Computed values

## IBrCl<sub>2</sub> [P-1, No. 2], under 4 GPa
HSE06+D3 results
remark: without LO-TO splitting
highest zone-center phonon frequency: 337 cm-1